Computed values

Crystal, Symmetry, Method, Result
KCoCl3, "C2/c, monoclinic", r²SCAN+rVV10, largest atomic moment 2.49 μB; magnetisation 0.00 T; lead of parallel spins over the best other order -94.8 meV per magnetic atom
Cs2CoO3, "Cmcm, orthorhombic", DFT-r2SCAN, volume 22.3 Å³/atom
Na2H(OH), "Pnma, orthorhombic", DFT-PBE, net magnetic moment 0.00 μB/atom
Sb2AsSe2, C2/m, r²SCAN+rVV10, volume 26.6 Å³/atom
K3Cr4F12, P1, r²SCAN+U, net magnetic moment 0.79 μB/atom
As2TeSe2, "C2, monoclinic", DFT-r2SCAN, density 4.73 g/cm³; energy above competing phases 7 meV/atom; cohesive energy 2.70 eV/atom
TbMnWO6, "P21, monoclinic", r²SCAN+U, formation energy -2.70 eV/atom
FeRuO4, P21/c, DFT-r2SCAN, largest atomic moment 3.61 μB; magnetisation 0.00 T; lead of parallel spins over the best other order -36 meV per magnetic atom